Calculated properties

Calculations on the reaction O2* → 2 O* on Si-terminated ZrSi2(021) (axes c < a < b) with rev-vdW-DF2 (remark: it probably has a faster way to split; the saddle is mainly another motion than the bond's breaking) yield a O-O distance in the transition state (breaking bond) of 1.51 Å, a magnitude of the transition state's imaginary frequency (rigid slab) of 139 cm-1, a net Bader charge on the adsorbate in the transition state of -1.42 e and a zero-point correction to the forward barrier of -0.02 eV.